An O atom (bonded to 4 In; to 3 In without the defect; 3.17 Å from the defect) at interstitial H (charge -1; as a hydroxyl; nearest metals In at 2.7 Å, In at 2.9 Å, In at 2.9 Å, In at 3.0 Å and In at 3.2 Å) in amorphous In2O3 was studied in HSE06 on r2SCAN geometries (remark: such values missed their lab check; a learned potential made the glass; the structure isn't a minimum in HSE06; it may ionize in a larger cell; metals trap two of the electrons, and in HSE06 such forms are almost never as stable as charge +1; includes a lasting rearrangement of the glass; the sign means little, as η is near 1), where its quadrupole coupling C_Q of ¹⁷O equals 3.41 MHz.

A vacancy of Sn next to interstitial H in rutile SnO2 (P42/mnm) (in its lowest form at each charge) was studied in DD-r2SCAN (remark: not checked against measurements), where its relaxation volume (charge -3, Fermi level at the valence band top) equals 7.5 Å³, its relaxation volume (charge -3, Fermi level at the conduction band bottom) equals -18.4 Å³, its slope of the formation energy with tensile biaxial strain in the (001) plane (charge -3, Fermi level at the valence band top) equals -185 meV/% and its slope of the formation energy with tensile strain under uniaxial stress along [100] (charge -3, Fermi level at the valence band top) equals -37 meV/%.

The reaction Mo(CO)6 → Mo(CO)5* + CO at a full inhibitor layer of 1,2,4-triazole (bound by triazole + OH* → C2H2N3* + H2O; 2.7 per nm²) on amorphous Al2O3 with 7.2 OH per nm² (1.11 nm² cell) was studied in ωB97M-V//r2SCAN+rVV10 (remark: not checked against measurements; one patch of a glass that a learned potential made; the slab has a lower form), where its transition-state energy (relative to the separated reactants) equals 0.73 eV, its activation barrier (from the adsorbed state) equals 1.60 eV, its reaction energy (from the separated reactants to the adsorbed products) equals 0.11 eV and its reaction energy (from the separated reactants to the separated products) equals 0.42 eV.

Ge2H4(g) dissociating to GeH2(g) + GeH2(g) (parent molecule: digermene) was studied in B2GP-PLYP-D3(BJ)//ωB97X-D3(BJ) (remark: not checked against measurements), where its bond dissociation energy at 0 K equals 1.93 eV.

An In atom (bonded to 6 O; to 5 O without the defect; 3.97 Å from the defect) at an O vacancy (charge +2; the missing O was bonded to 2 In and 2 Zn; nearest metals Zn at 2.2 Å, In at 2.4 Å, In at 2.5 Å, Zn at 2.7 Å and Ga at 3.4 Å) in a-In–Ga–Zn–O with cation ratio In:Ga:Zn = 3:1:1 was studied in DFT-r2SCAN (remark: not checked against measurements; a learned potential made the glass; without the cell's charged background, about 0.2 eV higher per unit of positive charge; with the core hole its sign may differ), where its initial-state In 1s binding-energy shift (relative to its element's mean in the defect-free film) equals 0.47 eV and its initial-state In 1s binding-energy shift (relative to the same atom without the defect) equals 0.03 eV.

The etch step (*O)SiF3 + COF2(g) → *OCOF + SiF4(g) (COF2 breaking the last Si-O back bond; once the site has reacted with 2 HF) on α-cristobalite SiO2(101) with a surface F concentration of 4.9 × 10¹⁴ atoms/cm² (1.63 nm² cell) was studied in r2SCAN+rVV10 (remark: not checked against measurements; a better way to the gas may need less), where its desorption energy of the gaseous product equals 0.33 eV.

a bilayer of MoSSe (Se-Mo-S from the bottom) on MoSe2 midway between AbA BcB and AbA CaC stacking (sites lettered from the bottom, anions in capitals, strained to a common lattice) was studied in optB86b-vdW (remark: not checked against measurements), where its electrostatic potential step (vacuum above minus below) equals -742.0 mV.

Within LAK on r2SCAN geometries, an In atom (bonded to 6 O; 2.74 Å from the defect) at interstitial H (charge +1; as a hydroxyl; nearest metals Zn at 2.3 Å, In at 2.7 Å, In at 2.7 Å, In at 2.8 Å and Zn at 3.0 Å) in amorphous phase of InGaZnO4 (3 K/ps quench) (remark: such values missed their lab check, which had only other elements; a learned potential made the glass) is found to have a quadrupole coupling C_Q of ¹¹⁵In of 122 MHz.

Pt dissolved in cubic NiAl (#221) (rich limits set by the pure elements or spontaneous vacancies, ignoring other compounds) was studied in optB86b-vdW on r2SCAN geometries (remark: the same calculation in r2SCAN missed its lab check), where its equilibrium activation energy of diffusion by Ni vacancies, from its most stable site (Ni-rich) equals 3.88 eV and its equilibrium activation energy of diffusion by Ni vacancies, from its most stable site (Al-rich) equals 2.65 eV.

In–N bond cleavage in InCl2(H2O)-NH2 (a cluster model of InN) by OH⁻ in aqueous solution (3 further explicit waters, etchant at 1 mol/L, hydrolysis) was studied in ωB97M-V/C-PCM//B3LYP-D4 (remark: this method missed its lab check; the change with temperature is unreliable; the metal has fewer neighbors than in many solids, so may react far more easily than its film; the metal may hold too few waters; ωB97M-V's barriers on metals are below measured ones), where its log10 of the Eyring rate per bond in s⁻¹ (80 °C, 1 mol/L of etchant) equals 6.3.

Within rev-vdW-DF2, hexafluoroacetylacetone (enol) adsorbed on bare Mo(110) (coverage 0.89 per nm², intact) is found to have a shortest bond from adsorbate C to surface Mo of 2.17 Å.

Within rev-vdW-DF2, monoclinic CuAl(100) surface (#12) (outer planes as cut: AlCu/Cu/Al/Al at depths of 0.0/1.1/1.2/1.5 Å, axes: 12.1 × 4.1 × 6.9 Å) (remark: not checked against measurements) is found to have a surface energy of 1.9 J/m2.

The etch step (*N)2SiF2 + HCl(g) → (*N)SiClF2 + *NH (HCl breaking the Si-N back bond; once the site has reacted with 1 HF) on amorphous Si3N4 slab bearing 4.3 NH2 and 4.3 NH per square nanometer of surface (at the Si that starts bonded to F at 1.59, F at 1.61, N at 1.73 and N at 1.75 Å, whose 1.73 Å bond breaks, 1.16 nm² cell) was studied in r2SCAN+rVV10 (remark: not checked against measurements; its edge-sharing tetrahedra may be unusually reactive; one patch of a glass that a learned potential made; one site of one small amorphous model; the surface is metastable, as it has a lower form), where its reaction energy (from the separated reactants to the product) equals 0.63 eV.

An In atom (bonded to 4 O; to 5 O without the defect; 3.60 Å from the defect) at an O vacancy holding two H (charge +2; as one H on metal and a hydroxyl; the missing O was bonded to 2 Ga and 1 Zn; nearest metals Ga at 1.7 Å, Zn at 1.9 Å, Ga at 2.5 Å, Ga at 3.1 Å and In at 3.5 Å) in a-In–Ga–Zn–O with cation ratio In:Ga:Zn = 1:3:2 was studied in HSE06 on r2SCAN geometries (remark: such values missed their lab check, which had only other elements; a learned potential made the glass), where its quadrupole coupling C_Q of ¹¹⁵In equals 332 MHz.

the reaction RhCl(PF3)2* + BH2* → Rh(PF3)2* + BH2Cl* on Rh(111) was studied in harmonic transition-state theory on RPBE//rev-vdW-DF2 (remark: further bonds break past the saddle), where its log10 of the forward rate constant in s⁻¹ (200 °C, per site at unit coverages) equals 8.8, its log10 of the forward rate constant in s⁻¹ (300 °C, per site at unit coverages) equals 9.5, its log10 of the forward rate constant in s⁻¹ (400 °C, per site at unit coverages) equals 10.0 and its log10 of the backward rate constant in s⁻¹ (300 °C, per site at unit coverages) equals 9.0.

tetragonal Al4Ca (#139) was studied in PBEsol + defect scattering theory (remark: not checked against measurements; a host atom left its site as it relaxed), where its residual resistivity per at.% of excess Ca (dilute limit, with Al vacancy as the compensating defect, at the 4d Al site) equals 86.5 μΩ cm.

Within r2SCAN+rVV10, a free-standing (100) film of 6 cation layers cut from β (C2/m) Ga2O3 (indexed on a 12.2 × 3.0 × 5.8 Å cell, 2×1 cell, with 2 HCl taken up on each face per 35 Å² cell) (remark: not checked against measurements) is found to have a spacing between cation layers 1 and 2 (counted from the surface, mean of both faces) of 2.981 Å, a spacing between cation layers 2 and 3 (counted from the surface, mean of both faces) of 2.989 Å and a spacing between cation layers 3 and 4 (counted from the surface, mean of both faces) of 2.967 Å.

Within detailed balance with unit sticking on RPBE//rev-vdW-DF2, AlH2(N(CH3)2) on the Al/Ir-terminated IrAl(110) surface (remark: the same calculation in rev-vdW-DF2 missed its lab check on binding energies; a bond is so stretched that an adsorbate may be little more than its pieces) is found to have a log10 of the desorption rate constant in s⁻¹ (200 °C) of -14.8, a log10 of the desorption rate constant in s⁻¹ (300 °C) of -9.4 and a log10 of the desorption rate constant in s⁻¹ (400 °C) of -5.6.

Within DFT-HSE06, the (C_Si–H_i) defect complex in Si (net spin 1 μB at charge 0 and 0 μB at charge -1) is found to have a transition level above valence band (0/-1) of 1.11 eV and a transition level below conduction band (0/-1) of 0.03 eV.

An O atom (bonded to 2 In and 2 Zn; 3.26 Å from the defect) at interstitial H (charge -1; as H on metal; nearest metals Ga at 1.9 Å, In at 2.0 Å, Zn at 2.5 Å, In at 3.0 Å and In at 3.1 Å) in a-In–Ga–Zn–O with cation ratio In:Ga:Zn = 2:1:1 was studied in HSE06 on r2SCAN geometries (remark: such values missed their lab check; a learned potential made the glass; usually not the lowest form at this charge), where its quadrupole coupling C_Q of ¹⁷O equals -0.86 MHz.

Within HSE06-D3(BJ)//r2SCAN+rVV10, the reaction H(g) + Cl* → HCl(g) (abstraction by a radical) at a surface C atom at a step's edge on H-precovered 4H-SiC(0001) surface with bilayer steps, bare only where the reaction needs open sites (a neighbouring C bears H, 2.62 nm² cell) (remark: r2SCAN+rVV10 missed its lab check on barriers) is found to have an activation barrier (from the adsorbed state) of 0.10 eV, a transition-state energy (relative to the separated reactants) of 0.08 eV, a reverse barrier (from the adsorbed products) of 1.52 eV and an overall barrier (largest rise from any state to a later one, desorption included) of 0.20 eV.

The etch step *Hf + *OH + HF(g) + NH3(g) → *Hf-F + H2O(g) + NH3(g) (HF turning OH into H2O, with NH3 as the proton's relay) on aminated monoclinic HfO2 (001), bearing 3.8 bridging NH2 per nm² and 3.8 bridging OH per nm² (1.06 nm² cell) was studied in RPBE//r2SCAN+rVV10 (remark: not checked against measurements; other bonds change too; the surface is metastable, as it has a lower form), where its reaction energy (from the separated reactants to the separated products) equals -0.50 eV, its reaction energy (from the separated reactants to the adsorbed products, before desorption) equals -0.83 eV and its desorption energy of both gaseous products equals 0.33 eV.

Within r2SCAN+rVV10, the reaction Si-H + HBr → Si-Br + H2 of one molecule with one Si-H bond in hydrogenated amorphous silicon nitride (SiN:H) with 20% H (modelled as Si44N62H26) (at one 1.48 Å bond picked for a low transition state, with the attacked Si bonded to H at 1.48, N at 1.72, N at 1.73 and N at 1.75 Å, and the leaving H to 1 Si) (remark: barely checked against measurements; the glass is a bond-switching model; probably about 0.2 eV too low, to judge by coupled cluster on molecules) is found to have a transition-state energy (relative to the free gas and the empty glass) of 0.77 eV and an activation barrier (from the molecule's lowest state beside the bond) of 1.49 eV.

F segregated at the Σ7 (321)[-111] symmetric tilt grain boundary in fcc Ir (one solute atom per 0.83 nm²) was studied in DFT-r2SCAN (remark: only its sign was checked against measurements), where its Rice-Wang change in the work of separation per solute atom (negative if embrittling) (solute left where the cleavage finds it) equals -2.53 eV and its change in the work of separation per area (solute left where the cleavage finds it) equals -0.49 J/m².